Simulation summary

- Ru/o-Hf0.5Zr0.5O2/Ru stack in short circuit ((111)-oriented Pca2_1 film, (0001)-oriented metal), thickness 6 cation planes, ordered alloy, hcp Ru electrodes strained onto the film, abrupt single-domain, P with respect to cubic fluorite, top interface with its first electrode layer replaced by Ta, P directed toward the top: r2SCAN+rVV10 (remark: not checked against measurements; the film became distorted at an interface) out-of-plane polarization in the film's middle as a share of the bulk's 81 %